crystal  case  method  remark  log10(equilibrium coverage) of the molecularly adsorbed species at 250 °C, as a fraction of sites and with reactions neglected
bare Cu(111)  HfCl4 adsorbed on a full inhibitor layer of CF3C2H4SH (bound by CF3C2H4SH → C3H4SF3* + ½ H2; 6.1 per nm²), 1.48 nm² cell, gas at 10 Pa  transition-state theory on r2SCAN+rVV10  not checked against measurements; with estimated vibrations  -10.1
amorphous HfO2 with 6.7 OH/nm²  HfCl4 adsorbed on a full inhibitor layer of pivalic acid (bound by tBuCOOH + OH* → C5H9O2* + H2O; 3.3 per nm²), in-plane cell area 1.19 nm², pressure of the gas 10 Pa  transition-state theory on r2SCAN+rVV10  not checked against measurements; it binds more strongly between the inhibitors; one patch of a glass that a learned potential made; rates may be too high at low temperature; with estimated vibrations  -9.1
bare W(110)  tetrakis(dimethylamido)hafnium adsorbed on a full inhibitor layer of tris(dimethylamino)(methyl)silane (bound by SiMe(NMe2)3 → SiC5H15N2* + C2H6N*; 1.3 per nm²), less one molecule per cell,, 1.48 nm² cell, gas at 10 Pa  transition-state theory on optB88-vdW//r2SCAN+rVV10  not checked against measurements; with estimated vibrations  -2.5
clean (0001) surface of ruthenium  triisobutylaluminium adsorbed on a full inhibitor layer of aniline (bound by aniline → C6H6N* + ½ H2; 1.9 per nm²), less one molecule per cell,, in-plane cell area 1.57 nm², pressure of the gas 10 Pa  transition-state theory on r2SCAN+rVV10  not checked against measurements; with estimated vibrations  0.0
Si(100)-(2×1), with one H on each dimer atom, carrying the product of Si-H* + Ru(dmpd)2 → Si-Ru(dmpd)* + Hdmpd (with further changes of bonds)  H2 adsorbed, 1.18 nm² cell, gas at 10 Pa  transition-state theory on r2SCAN+rVV10  not checked against measurements; includes a rearrangement of the surface; the precursor's own reaction is doubtful  -10.0
hydrogen-passivated Si0.5Ge0.5(100)-(2×1) surface with a single H on every dimer atom  (tert-butyl)phosphine adsorbed, in-plane cell area 1.22 nm², pressure of the gas 10 Pa  transition-state theory on ωB97M-V//r2SCAN+rVV10  not checked against measurements; one random arrangement of the alloy  -8.4
amorphous Al2O3 with 7.2 OH/nm²  H2 adsorbed on a full inhibitor layer of (dimethylamino)dimethyl(octyl)silane (bound by SiMe2(nOct)(NMe2) + H* → SiC10H23* + C2H7N; 2.7 per nm²), in-plane cell area 1.11 nm², pressure of the gas 10 Pa  transition-state theory on r2SCAN+rVV10  this method missed its lab check on layers' densities and losses; includes a surface proton's move; one patch of a glass that a learned potential made; the slab has a lower form  -8.3
clean (110) surface of molybdenum  Mo(CO)6 adsorbed on a full inhibitor layer of 3-hexyne (bound by hexyne → C6H9* + ½ H2; 3.3 per nm²), less one molecule per cell,, in-plane cell area 1.54 nm², pressure of the gas 10 Pa  transition-state theory on optB88-vdW//r2SCAN+rVV10  not checked against measurements; with estimated vibrations  -9.7